formula & symmetry & theory & cell volume per atom [Å³/atom] \\
\hline
ordered Sn0.125Si0.875 & P3m1 & r2SCAN & 21.7 \\